Formula	Space group	Theory	Remark	Energy relative to the P312 order [meV/atom]
trigonal TlMgSbBr6	P-31c	MS2	doubtful: it includes the strain energy of another functional's geometry	-0.024
trigonal CsLiZrF6	P-31c	hybrid DFT (HSE06)	-	-0.179
trigonal InMnVF6	P-31c	hybrid DFT (HSE06)	doubtful: it includes the strain energy of another functional's geometry	-46.89
CdTiTeO6	P-31c	TM	doubtful: it includes the strain energy of another functional's geometry	-0.719
SrIrRhO6	P-31m	DFT-LDA	doubtful: it includes the strain energy of another functional's geometry	18.42
LaSnSbO6	P-31c	DFT (PBEsol)	-	-0.248
trigonal RbCaSbBr6	P-31m	AM05	-	57.88
trigonal PtZrSnSe6	P-31c	PET-MAD-S 1.6 (machine-learned potential)	doubtful: it includes the strain energy of another functional's geometry	-2.509
SrCuO6I	P-31m	mBEEF	doubtful: it includes the strain energy of another functional's geometry	391.2
trigonal RbCuInF6	P-31c	DFT (r2SCAN)	doubtful	-0.347
trigonal YZrSbO6	P-31c	hybrid DFT (HSE06)	-	-2.970
trigonal CsSnBiBr6	P-31m	DFT (PBEsol)	-	54.88
trigonal RbLiPtF6	P-31m	HSEsol+SOC	doubtful: it includes the strain energy of another functional's geometry	739.8
trigonal BaOsFeO6	P-31m	MS-B86bl	doubtful: it includes the strain energy of another functional's geometry	85.16
trigonal CdGeTeO6	P-31c	MS0	doubtful: it includes the strain energy of another functional's geometry	-0.566
ZrTiWTe6	P-31m	DFT-LDA	doubtful: it includes the strain energy of another functional's geometry	6.145
trigonal SnTiPtSe6	P-31c	r²SCAN+D3(BJ)	-	-3.348
trigonal HfNbSnS6	P-31c	SCAN+rVV10	doubtful: it includes the strain energy of another functional's geometry	0.898
LaPtSbO6	P-31c	hybrid DFT (HSE06)	-	-0.161
trigonal MnPdPtO6	P-31m	DFT (r2SCAN)	not the ground state; doubtful: it includes the strain energy of another functional's geometry	8.165
trigonal BaIrRhO6	P-31m	DFT-LDA	doubtful: it includes the strain energy of another functional's geometry	19.91
trigonal AcRuCoO6	P-31m	optPBE-vdW	doubtful: it includes the strain energy of another functional's geometry	45.28
CsGeBiI6	P-31m	DFT-LDA	doubtful: it includes the strain energy of another functional's geometry	45.48
trigonal MgTlO6Br	P-31m	DFT (PBEsol)	-	302.7
trigonal CsCaBiBr6	P-31m	DFT (PBEsol)	-	59.85
trigonal SrCuTeO6	P-31c	PBEsol+SOC	doubtful: it includes the strain energy of another functional's geometry	2.413